Computed values

O-vacancy defect near the interface of an amorphous SiO₂ film on amorphous InGaZnO₄ (model #2), z = 0.5 Å into amorphous InGaZnO₄, with z = 0 at interface 1
functional: TASK
remark: one site in one model; a metastable level in HSE06; the glass itself may hold the carrier; includes a wider rearrangement of the stack; the carrier is trapped on other atoms nearby; the same calculation in HSE06 missed its lab check
-1/-2 CTL referenced to the VBM of amorphous InGaZnO₄: 2.05 eV

O vacancy with extra NH, near the a-Al₂O₃/a-InGaZnO₄ interface, z = 0.4 Å into amorphous Al₂O₃, with z = 0 at interface 2
functional: HSE06
remark: one site in one model; a metastable level; the passivant doesn't stay bonded at the defect; includes a wider rearrangement of the stack; an unsure charge correction; this method missed its lab check
+5/+4 CTL referenced to the VBM of amorphous InGaZnO₄: 2.58 eV

C on O's site near the interface of amorphous HfO2 on amorphous InGaZnO4, 3.1 Å into the amorphous InGaZnO4 from interface 1
functional: HSE06
remark: one site in one model; one charge is only metastable; includes a wider rearrangement of the stack; its depth differs with its charge; this method missed its lab check
+2/+1 CTL referenced to the VBM of amorphous InGaZnO₄: 5.44 eV